First-principles data

crystal, space group, case, method, remark, result
Ge(100)-(2×1) with one SH and one H on each dimer (SH all on the same side of the row) and adsorbed HBr, -, "intact molecule, surface coverage 0.78 nm^-2", r2SCAN+rVV10, -, "E_def,surf 0.06 eV; E(adsorbate in adsorbed geometry) − E(relaxed free adsorbate) 0.06 eV; adsorbate-surface interaction energy E_int at the adsorbed geometry -0.47 eV; dispersion component of the adsorption energy from the nonlocal correlation functional -0.12 eV; ΔZPE_ads 0.03 eV; ω_max of the adsorbate (harmonic) 1829 cm-1"
a-GaZnO (Ga:Zn = 2:1), -, "mean spectrum of 8 random O atoms, defect-free, melt-quenched sample 2, broadened by 1 eV, energy scale aligned to the experimental peak of ZnO", LAK with a full core hole on r2SCAN geometries, not checked against measurements; a learned potential made the glass, O K-edge XANES peak cross-section (only peak) 1.07 Mb
tetragonal MoSi2, I4/mmm, Mg at the Mo position, PBEsol on r2SCAN geometries, not checked against measurements; may not be converged with the cell's size, solution energy of Mg relative to bulk Mg and bulk Mo 3.41 eV
a-GaZnO (Ga:Zn = 5:1), -, "Ga atom (bonded to 4 O; to 5 O without the defect; 3.84 Å from the defect) at an O vacancy (charge +2; the missing O was bonded to 3 Ga; nearest metals Ga at 2.0 Å, Ga at 2.2 Å, Ga at 2.2 Å, Ga at 3.1 Å and Ga at 3.6 Å)", LAK on r2SCAN geometries, such values missed their lab check; a learned potential made the glass, quadrupole interaction constant C_Q of the ⁷¹Ga nucleus 33.4 MHz
tetragonal Ta2Si, I4/mcm, "free-standing [110] nanowire (d = 0.84 nm), 30 atoms/cell, cell formula Ta20Si10", PBEsol on rescaled r2SCAN geometries, partly reconstructed from the ideal cut, "g(EF), electronic density of states per atom at the Fermi level 0.702 states/(eV atom)"
orthorhombic HfO2, Pca21, "La at the Hf position, charge +2, spin 3/2, about C1 symmetry, nucleus: O with 2 Hf at 2.09 to 2.10 Å, 1 O at 2.26 Å and 1 La at 2.44 Å, 4.39 Å from the atom with the most spin", DFT-HSE06, "a lower, rearranged state exists; the ground state is unsure; the defect's images may have set the spin's place; the electron may be partly the host's own", atomic p spin population ρp (PAW sphere) 0.389 electrons
cubic Zn4SeS3, P-43m, "interstitial N, ordered alloy", DD-RSH-CAM, a lower state may be missing; a further charge may be stable; this method missed its lab check, most positive thermodynamically stable charge state 1 e
zinc-blende GaP, F-43m, "interstitial Ga, net spin 0 μB at charge +1 and 1 μB at charge 0", DFT-r2SCAN, one charge is never the lowest (negative U); one vibration describes it poorly; from an extrapolated curve; such values missed their lab check, "S (q = 0, from the q = +1 geometry) 51"
zinc-blende GaAs, F-43m, "N on As's site next to S on As's site, charge 0, spin 1/2, about Cs symmetry, nucleus: Ga with 1 S at 2.42 Å and 3 As at 2.44 to 2.45 Å, 4.46 Å from the atom with the most spin", PBEsol on HSE06 geometries, this charge is never the stable one; probably depends on the cell's size, spin density integrated over the atom's Voronoi cell 0.026 electrons
wurtzite AlN, P63mc, "Zr on Al's site next to a vacancy of Al, charge +1, spin 3/2, about Cs symmetry, nucleus: N with 2 Al at 1.84 to 1.85 Å and 1 Zr at 1.96 Å, 3.27 Å from the atom with the most spin", r2SCAN on HSE06 geometries, the ground state is unsure, spin density integrated over the atom's Voronoi cell 0.185 electrons
c-Si, -, "complex formed by S on a lattice site and Te on a lattice site, μ_tot(q = +2) = 0 μB, μ_tot(q = +1) = 1 μB", HISS, this method missed its lab check, (+/2+) double donor level above the valence band 1.09 eV; (+/2+) double donor level below the conduction band 0.33 eV
"β-Si3N4(0001) (NH2: 6.0 nm⁻², NH: 6.0 nm⁻²)", -, "band of the symmetric N-H stretch of NH2 bonded to Si (one mode per cell) at the reacting site after the step Ru(dmbd)(CO)3 → Ru(dmbd)(CO)2* + CO (dmbd = 2,3-dimethylbutadiene), A_cell = 1.5 nm²", rev-vdW-DF2, not checked against measurements; the product may have lower forms, IR intensity per cell from the dynamic dipole normal to the surface 0.4 km/mol